Calculations on hexagonal YHf3N4 (space group P63/mmc, #194) (ion: Cu, by: interstitial, directions: 3) with a learned potential (on structures that it relaxed and DFT didn't) yield an energy barrier for interstitial copper migration in three dimensions from a machine-learned interatomic potential of 1.56 eV.